Simulation summary

With HISS, we obtain for V_O near the orthorhombic HfO$_2$(100)/amorphous Al$_2$O$_3$ interface (5.8 Å into the orthorhombic HfO2 from interface 2, at a site bonded to 3 Hf, Fermi level at the VBM of orthorhombic HfO2, against O2 molecules) (remark: one site in one model; not checked against measurements) a defect formation energy E$_f$ for q = +2 of -2.07 eV, a defect formation energy E$_f$ for q = +1 of 2.22 eV, a defect formation energy E$_f$ for q = 0 of 7.01 eV, a defect formation energy E$_f$ for q = -1 of 13.22 eV and a defect formation energy E$_f$ for q = -2 of 19.35 eV. Calculations on the band of the scissor of NH2 bonded to Hf and Si (3 modes per cell) at the reacting site before the step N-HfCl3* + N2H4 → N-HfCl2(NHNH2)* + HCl (earlier: HfCl4 binds at N-H and loses Cl as HCl) on β-Si$_3$N$_4$(0001) surface terminated with 6.0 NH$_2$ and 6.0 NH per nm² (1.5 nm² supercell) with DFT (PBEsol) (remark: not checked against measurements) yield an infrared band strength per cell for out-of-plane polarisation of 27 km/mol.